{"compound": "P₃TeO₉", "space_group": "Cc, monoclinic", "method": "r²SCAN shifted to the HSE06 gap", "refractive index n (λ → ∞)": 1.76, "high-frequency relative permittivity": 3.10, "refractive index at 589 nm": 1.80, "long-wavelength birefringence": 0.080, "birefringence value (Δn) at λ = 589 nm": 0.086, "direct absorption onset at α = 1 μm⁻¹ [eV]": 3.86}
{"compound": "La₃Pd₄Ga₂", "space_group": "C2/m, monoclinic", "method": "DFT (r2SCAN)", "volume-normalized absorption cross section of a small nanosphere in water (400–700 nm) [μm²/μm³]": 20, "volume-normalized absorption cross section of a small nanosphere in water (700–1350 nm) [μm²/μm³]": 5.9}
{"compound": "ZrPd₅As", "space_group": "P4/mmm, tetragonal", "method": "DFT (r2SCAN)", "Re(ε) at 633 nm": 7.6, "imaginary part of the relative permittivity at 633 nm": 28}
{"compound": "Na₃MnNp₂Te₆", "space_group": "C2/m, monoclinic", "method": "r²SCAN+rVV10", "formation energy per atom [eV per atom]": -1.1}
{"compound": "C₁₃H₉Cl₂N₅O₂S", "space_group": "P1̄, triclinic", "method": "r²SCAN+rVV10", "average Bader charge of C [e]": 0.14, "average Bader charge of H [e]": 0.16, "average Bader charge of O [e]": -1.38, "average Bader charge of N [e]": -0.65, "average Bader charge of S [e]": 3.18, "average Bader charge of Cl [e]": -0.20}
{"compound": "SrBiSb", "space_group": "P21/m", "method": "r²SCAN+rVV10", "single-crystal elastic constant C46 [GPa]": 0.7}
{"compound": "ordered YSn₀.₅Si₀.₅", "space_group": "P2₁/m, monoclinic", "method": "DFT (r2SCAN)", "imaginary part of the dielectric constant due to interband transitions at 0.5 eV": 13, "imaginary part of the dielectric constant due to interband transitions at 0.75 eV": 25, "imaginary part of the dielectric constant due to interband transitions at 1 eV": 24, "imaginary part of the dielectric constant due to interband transitions at 1.25 eV": 14, "imaginary part of the dielectric constant due to interband transitions at 1.5 eV": 13, "imaginary part of the dielectric constant due to interband transitions at 2 eV": 13}
{"compound": "ScPO₄", "space_group": "P6₄22, hexagonal", "method": "DFT (r2SCAN)", "ab-plane effective electron mass [m₀]": 4.1, "effective mass of electrons along the crystallographic c axis [m₀]": 3.4}